Computed values

Cl-intercalated hcp Ru(0001) / hcp Ru(0001) junction at 3.5 Cl atoms per nm², written bottom/top, parallel close-packed rows; LAK + Landauer transport (remark: the same calculation in r2SCAN missed its lab check on sharp joins of pure metals; an idealized interface; a lower structure may exist); RA product 0.396 fΩ m²; 1 − T̄ (T̄ = mean electron transmission probability) 40.3 %; area-normalised Landauer conductance, G/A 1.019 ×10¹⁵ S/m²
the Σ3 (77-8)/(-1-14)[1-10] asymmetric tilt grain boundary in bcc Mo; LAK + Landauer transport (remark: the same calculation in r2SCAN missed its lab check); RA product 0.737 fΩ m²; 1 − T̄ for electrons incident from the (77$\bar{8}$) grain (T̄ = mean transmission probability) 45.8 %; 1 − T̄ for electrons incident from the ($\bar{1}$$\bar{1}$4) grain (T̄ = mean transmission probability) 46.9 %; area-normalised Landauer conductance, G/A 0.6294 ×10¹⁵ S/m²
fcc Ir(111) / 1 atomic plane of hcp Ti(0001) / fcc Ir(111) junction, written from the bottom layer up, lattice-matched with 16:13:16 surface cells, strains up to 1.8%, close-packed rows misoriented by 14° at the lower interface and 14° at the upper, upper lead a twin of the lower; LAK + Landauer transport (remark: the same calculation in r2SCAN missed its lab check on sharp joins of pure metals; an idealized interface; a layer is distorted or partly rebuilt); RA product 1.04 fΩ m²; 1 − T̄ (T̄ = mean electron transmission probability) 66.0 %; area-normalised Landauer conductance, G/A 0.6350 ×10¹⁵ S/m²
38.2°[111] (0 1 $\bar{1}$)/($\bar{5}$ 8 $\bar{3}$) ATGB in fcc Ir; PBEsol + spin-orbit coupling + Landauer transport (remark: the same calculation in r2SCAN missed its lab check); RA product 0.729 fΩ m²; 1 − T̄ for electrons incident from the (0 1 $\bar{1}$) grain (T̄ = mean transmission probability) 58.5 %; 1 − T̄ for electrons incident from the ($\bar{5}$ 8 $\bar{3}$) grain (T̄ = mean transmission probability) 58.1 %; area-normalised Landauer conductance, G/A 0.7994 ×10¹⁵ S/m²
Σ5 (310)[001] symmetric tilt grain boundary in bcc V; LDA + Landauer transport (remark: the same calculation in r2SCAN missed its lab check; its magnetic state is unsure; may not be converged); RA product 0.509 fΩ m²; 1 − T̄ (T̄ = mean electron transmission probability) 53.2 %; area-normalised Landauer conductance, G/A 1.046 ×10¹⁵ S/m²
the Σ11 (110) twist grain boundary in bcc W; PBEsol + Landauer transport (remark: the same calculation in r2SCAN missed its lab check); RA product 1.69 fΩ m²; 1 − T̄ (T̄ = mean electron transmission probability) 60.0 %; area-normalised Landauer conductance, G/A 0.3546 ×10¹⁵ S/m²
bcc Mo/CsCl-type OsAl interface with contact planes Mo(110)//OsAl(110), bottom-up, matched 4:2 in-plane cells, ≤ 2.6% lattice strain, aligned close-packed directions; PBEsol + Landauer transport (remark: the same calculation in r2SCAN missed its lab check on sharp joins of pure metals; an idealized interface); RA product 2.65 fΩ m²; 1 − T̄ for electrons incident from the lower Mo (T̄ = mean transmission probability) 76.9 %; mean reflection probability, electrons incident from upper OsAl 77.4 %; area-normalised Landauer conductance, G/A 0.2910 ×10¹⁵ S/m²
asymmetric 90° grain boundary (1 -1 0)/(0 0 -1) in D023 Al3Zr; r2SCAN + Landauer transport (remark: this method missed its lab check on pure metals' clean boundaries; a form of nearly equal energy has another resistance); RA product 3.67 fΩ m²; 1 − T̄ for electrons incident from the (1 $\bar{1}$ 0) grain (T̄ = mean transmission probability) 64.3 %; 1 − T̄ for electrons incident from the (0 0 $\bar{1}$) grain (T̄ = mean transmission probability) 47.6 %; area-normalised Landauer conductance, G/A 0.1522 ×10¹⁵ S/m²
fcc Cu Σ3 [1$\bar{1}$0] ATGB with (11 11 $\bar{1}$)/(115) planes; LAK + Landauer transport (remark: the same calculation in r2SCAN missed its lab check); RA product 0.107 fΩ m²; 1 − T̄ for electrons incident from the (11 11 $\bar{1}$) grain (T̄ = mean transmission probability) 12.7 %; 1 − T̄ for electrons incident from the (115) grain (T̄ = mean transmission probability) 9.27 %; area-normalised Landauer conductance, G/A 1.022 ×10¹⁵ S/m²
the CsCl-type NiAl(110) / about 10 Å of melt-quenched Ti3SiN4 / CsCl-type NiAl(110) junction, the lowest in energy of 3 small samples, listed from the bottom up, close-packed rows parallel; PBEsol + Landauer transport (remark: the same calculation in r2SCAN missed its lab check on sharp joins of pure metals; a learned potential made the glass; its magnetic state is unsure); RA product 4.96 fΩ m²; 1 − T̄ (T̄ = mean electron transmission probability) 83.8 %; area-normalised Landauer conductance, G/A 0.1691 ×10¹⁵ S/m²
Σ13 (510)[001] symmetric tilt grain boundary in bcc Ta; r2SCAN + Landauer transport (remark: this method missed its lab check); RA product 0.514 fΩ m²; 1 − T̄ (T̄ = mean electron transmission probability) 47.6 %; area-normalised Landauer conductance, G/A 0.9269 ×10¹⁵ S/m²
the Σ15 (5-12)[11-2] symmetric tilt grain boundary in fcc Au; r2SCAN + Landauer transport (remark: this method missed its lab check); RA product 0.215 fΩ m²; 1 − T̄ (T̄ = mean electron transmission probability) 16.0 %; area-normalised Landauer conductance, G/A 0.7436 ×10¹⁵ S/m²
Σ9 (221)[1-10] symmetric tilt grain boundary in rock-salt TiN; r2SCAN + Landauer transport (remark: this method missed its lab check on pure metals' clean boundaries; may not be converged); RA product 1.31 fΩ m²; 1 − T̄ (T̄ = mean electron transmission probability) 63.1 %; area-normalised Landauer conductance, G/A 0.4808 ×10¹⁵ S/m²
Mo/W$_2$B/Mo sandwich with bcc (110) leads and ~10 Å of melt-quenched W$_2$B, lowest-energy of 3 small samples, layers listed bottom to top, close-packed rows parallel; LAK + Landauer transport (remark: the same calculation in r2SCAN missed its lab check on sharp joins of pure metals; a learned potential made the glass); RA product 2.48 fΩ m²; 1 − T̄ (T̄ = mean electron transmission probability) 73.5 %; area-normalised Landauer conductance, G/A 0.2960 ×10¹⁵ S/m²
asymmetric 35.4° grain boundary (1 -4 1)/(-11 -4 5) (Σ27) in fluorite AuAl2; PBEsol + Landauer transport (remark: the same calculation in r2SCAN missed its lab check on pure metals' clean boundaries; may not be converged); RA product 1.11 fΩ m²; 1 − T̄ for electrons incident from the (1 $\bar{4}$ 1) grain (T̄ = mean transmission probability) 45.8 %; 1 − T̄ for electrons incident from the ($\bar{1}$1 $\bar{4}$ 5) grain (T̄ = mean transmission probability) 44.9 %; area-normalised Landauer conductance, G/A 0.4091 ×10¹⁵ S/m²
junction with 7 monolayers of bcc Mo(110) between two fcc Ir(111) electrodes, stacking sequence from the bottom, 15:14:15 surface-cell match, coherency strain at most 1.4%, relative azimuthal rotation of close-packed rows between neighbours 11° then 11°, untwinned leads of identical orientation; PBEsol + spin-orbit coupling + Landauer transport (remark: the same calculation in r2SCAN missed its lab check on sharp joins of pure metals; an idealized interface); RA product 1.77 fΩ m²; 1 − T̄ (T̄ = mean electron transmission probability) 76.1 %; area-normalised Landauer conductance, G/A 0.4298 ×10¹⁵ S/m²
the Al-rich antiphase boundary on (1 1 1) with displacement vector 1/2[1 -1 1] in CsCl-type ScAl; LAK + Landauer transport (remark: the same calculation in r2SCAN missed its lab check on pure metals' clean boundaries); RA product 5.08 fΩ m²; 1 − T̄ (T̄ = mean electron transmission probability) 65.4 %; area-normalised Landauer conductance, G/A 0.1287 ×10¹⁵ S/m²
(3 3 10)[1$\bar{1}$0] symmetric tilt grain boundary in C11b MoSi$_2$; PBEsol + Landauer transport (remark: the same calculation in r2SCAN missed its lab check on pure metals' clean boundaries; sensitive to the cell, as the crystal has few channels); RA product 14.2 fΩ m²; 1 − T̄ (T̄ = mean electron transmission probability) 68.3 %; area-normalised Landauer conductance, G/A 0.04817 ×10¹⁵ S/m²
hcp Ru(0001) / 14.7 O atoms per nm² / CsCl-type NiAl(110) junction, bottom-up, matched 13:7 in-plane cells, ≤ 1.1% lattice strain, aligned close-packed directions; r2SCAN + Landauer transport (remark: this method missed its lab check on sharp joins of pure metals; an idealized interface; a lower structure may exist); RA product 2.78 fΩ m²; 1 − T̄ for electrons incident from the lower Ru (T̄ = mean transmission probability) 83.4 %; mean reflection probability, electrons incident from upper NiAl 72.7 %; area-normalised Landauer conductance, G/A 0.2810 ×10¹⁵ S/m²
Σ19 (331)[1-10] symmetric tilt grain boundary in bcc Nb; PBEsol + Landauer transport (remark: the same calculation in r2SCAN missed its lab check); RA product 0.603 fΩ m²; 1 − T̄ (T̄ = mean electron transmission probability) 53.2 %; area-normalised Landauer conductance, G/A 0.8814 ×10¹⁵ S/m²
fcc Cu(111) / D022 Al3Ta(112) junction, bottom-to-top order, 15:3 surface-cell match, maximum strain 2.4%, 11° twist between close-packed rows of successive crystals; r2SCAN + Landauer transport (remark: this method missed its lab check on sharp joins of pure metals; an idealized interface; sensitive to the cell, as the crystal has few channels); RA product 6.24 fΩ m²; 1 − T̄ for electrons incident from the lower Cu (T̄ = mean transmission probability) 91.5 %; mean reflection probability, electrons incident from upper Al$_3$Ta 27.9 %; area-normalised Landauer conductance, G/A 0.09557 ×10¹⁵ S/m²
junction of face-centered cubic iridium (111) with RuSi(110) in the CsCl structure, bottom-up, matched 13:7 in-plane cells, ≤ 1% lattice strain, aligned close-packed directions; PBEsol + Landauer transport (remark: the same calculation in r2SCAN missed its lab check on sharp joins of pure metals; an idealized interface); RA product 3.03 fΩ m²; 1 − T̄ for electrons incident from the lower Ir (T̄ = mean transmission probability) 88.3 %; mean reflection probability, electrons incident from upper RuSi 46.1 %; area-normalised Landauer conductance, G/A 0.2219 ×10¹⁵ S/m²
interface between bcc Mo(110) and C40-type TaSi$_2$(0001), bottom-to-top order, 11:4 surface-cell match, maximum strain 2.2%, 11° twist between close-packed rows of successive crystals; LAK + Landauer transport (remark: the same calculation in r2SCAN missed its lab check on sharp joins of pure metals; an idealized interface); RA product 2.49 fΩ m²; 1 − T̄ for electrons incident from the lower Mo (T̄ = mean transmission probability) 79.4 %; mean reflection probability, electrons incident from upper TaSi$_2$ 33.4 %; area-normalised Landauer conductance, G/A 0.2264 ×10¹⁵ S/m²
Ti substituting for Si at the asymmetric 82° grain boundary (-1 3 -2)/(-1 0 1) in C54 TiSi2, lowest arrangement found, 4.97 antisite atoms per nm², with a the shortest axis and c the longest; r2SCAN + Landauer transport (remark: this method missed its lab check on pure metals' clean boundaries; a lower structure may exist; without spin, though a magnetic state lies lower); RA product 2.29 fΩ m²; 1 − T̄ for electrons incident from the ($\bar{1}$ 3 $\bar{2}$) grain (T̄ = mean transmission probability) 58.8 %; 1 − T̄ for electrons incident from the ($\bar{1}$ 0 1) grain (T̄ = mean transmission probability) 59.8 %; area-normalised Landauer conductance, G/A 0.2590 ×10¹⁵ S/m²